compound, space group, system, method, remark, result
O, P42/mnm, at 3 GPa, HSE06+D3, doubtful: two programs disagree under rVV10, lattice constant a 4.181 Å; mean distance to the nearest neighbour 1.207 Å; shortest distance from O to its first shell of neighbours 1.207 Å; longest distance from O to its first shell of neighbours 1.207 Å; change in volume -25.47 %
Ba3OS2, P-3m1, +1.6% uniaxial strain along [1-100], DFT-PBEsol, -, lowest optical phonon at the zone centre (negative if imaginary) 36.94 cm⁻¹
In2Si2S3O3, P1, -, DFT-r2SCAN, -, energy of formation -1.37 eV/atom
HgRb2GeSe4, I-42m, -1.5% biaxial strain in the (100) plane, rSCAN, -, computed band gap 1.84 eV